- CuGe4Se3Te2 (space group R3m): PET-OMAD-S (machine-learned potential) lowest optical phonon frequency at Γ (imaginary shown as negative) 24.38 cm⁻¹
- Ge3C (space group P-3m1): GFN1-xTB (tight binding) lowest optical phonon frequency at Γ (imaginary shown as negative) 42.36 cm⁻¹